First-principles data

| Formula | Case | Functional | Remark | Result |
|---|---|---|---|---|
| amorphous Al2O3 with 7.2 OH per nm² | surface Al atom (bonded to 4 O, and to F of the adsorbate; 1.5 Å below the adsorbate-free surface's top heavy atom) beside reacted SF4 (split into F2OS (with O from the slab, with no bond to the surface), HF (with H from the slab, with no bond to the surface) and F (on Al)), coverage 0.90 per nm² | HSE06 ΔSCF on r2SCAN+rVV10 geometries | its lab check passed, but had no case like this; one small patch, and a learned potential made the glass; the surface is metastable, as it has a lower form; its calibration, in a metal, may not carry over; other products may be lower | core-level Al 2p3/2 binding energy (from the vacuum level of the adsorbate-free surface, calibrated to one measured line) 79.83 eV |
| pristine NiAl (110) facet | surface Al atom (bonded to 6 Ni and 4 Al, and to C of the adsorbate; level with the adsorbate-free surface's top heavy atom) beside intact adsorbed CH3, coverage = 1.08/nm2 | RPBE ΔSCF on r2SCAN+rVV10 geometries | its lab check passed, but had no case like this; its calibration, in a metal, may not carry over | core-level Al 2p3/2 binding energy (from the Fermi level, calibrated to one measured line) 72.68 eV |
| amorphous SiO2 with 4.1 OH per nm² | Al atom (in C6H20AlN3; bonded to 3 N, and to O of the surface) of reacted Al(NMe2)3 (turned into C6H20AlN3 (with H2 from the slab, on O)), coverage 0.69 per nm² | r2SCAN ΔSCF on r2SCAN+rVV10 geometries | its lab check passed, but had no case like this; one small patch, and a learned potential made the glass; the surface is metastable, as it has a lower form; its calibration, in a metal, may not carry over; other products may be lower | core-level Al 2p3/2 binding energy (from the vacuum level of the adsorbate-free surface, calibrated to one measured line) 79.90 eV |
| bare AlN(10-10) | surface Al atom (bonded to 3 N, and to N of the adsorbate; 0.1 Å below the adsorbate-free surface's top heavy atom) beside reacted SiMe3(NMe2) (split into C4H12NSi (on Al and N) and CH3 (on Al)), coverage 1.08 per nm² | HSE06 ΔSCF on r2SCAN+rVV10 geometries | its lab check passed, but had no case like this; its calibration, in a metal, may not carry over; other products may be lower | core-level Al 2p3/2 binding energy (from the vacuum level of the adsorbate-free surface, calibrated to one measured line) 77.53 eV |
| pristine RuAl (110) facet | surface Al atom (bonded to 6 Ru and 3 Al, and to F of the adsorbate; 0.1 Å above the adsorbate-free surface's top heavy atom) beside intact adsorbed TaF5, coverage = 1.00/nm2 | r2SCAN ΔSCF on r2SCAN+rVV10 geometries | its lab check passed, but had no case like this; its calibration, in a metal, may not carry over | core-level Al 2p3/2 binding energy (from the Fermi level, calibrated to one measured line) 72.37 eV |
| clean (111) surface of aluminum | surface Al atom (bonded to 6 Al, and to Cl and Mo of the adsorbate; 0.4 Å above the adsorbate-free surface's top heavy atom) beside intact adsorbed MoO2Cl2, coverage = 0.91/nm2 | RPBE ΔSCF on r2SCAN+rVV10 geometries | its lab check passed, but had no case like this; partly dissociated, with a bond stretched by over 18%; at best metastable, as a reacted form is lower | core-level Al 2p3/2 binding energy (from the Fermi level, calibrated to one measured line) 73.13 eV; core-level Al 2p3/2 binding-energy shift (relative to the substrate's own line) 0.48 eV |